With r2SCAN, we obtain for GeSn4SeTe4 (I4mm) a heat of formation of -0.22 eV per atom.

Calculations on Zr2RuRh (Fm-3m) with r2SCAN yield a C44 of 56.33 GPa, a ν_VRH of 0.390, a polycrystalline P-wave velocity of 5.140 km/s, a transverse acoustic velocity vT in polycrystalline form of 2.185 km/s and an elastic-constant Debye temperature TD of 283.4 K.

With rVV10, we obtain for Sn2Ge2Se3Te (Pm, monoclinic) (under uniaxial strain of +1.5% in the [010] direction) (remark: without LO-TO splitting) a highest Γ-point phonon frequency of 190 cm-1.

With HSE06, we obtain for YAlC (Cmcm, orthorhombic) a heat of formation of -0.51 eV per atom.

Calculations on K2HfWO6 (Fm-3m, cubic) with r2SCAN yield a total (electronic + ionic) dielectric constant of 95.3.

Calculations on Hf2SSe3 (P-1, triclinic) (at the lattice parameters of Ti2SSe3) with r2SCAN+rVV10 yield a mean density of states in a window of roughly ±0.4 eV centred on EF of 0.104 states/eV per atom.

Calculations on barium oxide (P6_3/mmc, hexagonal) (external pressure of 6 GPa) with rigid-ion Morse (force field) yield a volume per atom of 23.1 Å³ per atom.

Calculations on TiPtGe (P-6m2, hexagonal) with r2SCAN+rVV10 yield a mean density of states in a window of roughly ±0.4 eV centred on EF of 0.477 states/eV per atom.

With AM05, we obtain for c-zirconium(IV) nitride (I-43d, cubic) (+0.5% equibiaxial strain in (110)) an E_strained − E_unstrained of 0.747 meV atom⁻¹ and an avg. in-plane stress (+ = tension) of 2.348 GPa.

With MACE-MPA-0 (machine-learned potential), we obtain for LaCeTiAlO6 (R3, rhombohedral) a highest Gamma-point phonon wavenumber of the calculated cell of 700.0 cm-1.

With r2SCAN, we obtain for In3Ga2As4P (R3m) a calculated band gap of 0.21 eV.

Calculations on TaV2N3 (R32, rhombohedral) with PBEsol yield a mean density of states in a window of roughly ±0.2 eV centred on EF of 0.117 states/eV per atom, a G_VRH of 254.0 GPa, an E_VRH of 615.2 GPa, a C11 of 640.8 GPa, a C12 of 216.8 GPa and a C13 of 149.0 GPa.